Simulation summary

monoclinic Cu1 In2 O4 W1 in P2<sub>1</sub>/c was studied in r2SCAN, where its magnetic moment equals 0.00 μB/atom.

Within r²SCAN+rVV10, NiAs-type CoSb in P63/mmc is found to have a magnetic moment of 0.00 μB/atom.

orthorhombic Ir1 O6 Pt2 in Pmn2<sub>1</sub> was studied in r2SCAN (remark: the magnetic order is undecided), where its magnetic moment equals 0.08 μB/atom.

monoclinic Cu<sub>3</sub>VO<sub>4</sub> (copper(I) vanadate) in C2/c was studied in r2SCAN, where its magnetic moment equals 0.00 μB/atom.

Zn2Al2PN5 in P21 was studied in r²SCAN+rVV10, where its magnetic moment equals 0.00 μB/atom.

Within r²SCAN+rVV10, tetragonal Cu4 Ni1 P2 in I4/m is found to have a magnetic moment of 0.00 μB/atom.

Within r2SCAN, orthorhombic Al1 Ga2 In1 O6 in Pna2<sub>1</sub> is found to have a magnetic moment of 0.00 μB/atom.

Within r²SCAN+U, SrNi4O8 in R-3m is found to have a magnetic moment of 0.00 μB/atom.

Within r2SCAN, Zr3MoN6 in Pna21 is found to have a magnetic moment of 0.00 μB/atom.

tetragonal Al1 B1 N2 in I-42d was studied in r2SCAN, where its magnetic moment equals 0.00 μB/atom.

Within r2SCAN, rhombohedral C1 Mg1 N1 Tc1 in R3m is found to have a magnetic moment of 0.00 μB/atom.

Mg2CrBi in P-3m1 was studied in r²SCAN+rVV10, where its magnetic moment equals 0.00 μB/atom.

TiCo8 in I4/mmm was studied in r2SCAN, where its magnetic moment equals 1.38 μB/atom.

Within r²SCAN+rVV10, NiTiF6 in P-31m (remark: the magnetic order is undecided) is found to have a magnetic moment of 0.25 μB/atom.

monoclinic Ba2 Ni1 Ru1 Te6 in P2 was studied in r2SCAN (remark: the magnetic order is undecided), where its magnetic moment equals 0.01 μB/atom.

Within r²SCAN+U+rVV10, orthorhombic C1 Co1 F1 O3 in Pnma is found to have a magnetic moment of 0.00 μB/atom.

rhombohedral Al2 Fe1 Te6 Zn1 in R-3m was studied in r²SCAN+rVV10, where its magnetic moment equals 0.00 μB/atom.

Within r2SCAN, orthorhombic B4 Ca2 Ir2 Ru3 in Fmmm is found to have a magnetic moment of 0.00 μB/atom.

Within r²SCAN+rVV10, Ir2Cu2AgZn4Al in R-3m is found to have a magnetic moment of 0.00 μB/atom.

orthorhombic Au1 O2 P1 Sr3 in Pmm2 was studied in r2SCAN (remark: the magnetic order is undecided), where its magnetic moment equals 0.01 μB/atom.

Within r2SCAN, tetragonal Hf2 Mo2 N1 in P4/nmm is found to have a magnetic moment of 0.00 μB/atom.

orthorhombic S5 Ta1 Y2 in Pnma was studied in r²SCAN+rVV10 (remark: the magnetic order is undecided), where its magnetic moment equals 0.12 μB/atom.

monoclinic Ba2 Cu1 N3 Zr1 in C2/m was studied in r2SCAN, where its magnetic moment equals 0.00 μB/atom.

triclinic Co1 Si2 Sn2 in P1 was studied in r2SCAN, where its magnetic moment equals 0.00 μB/atom.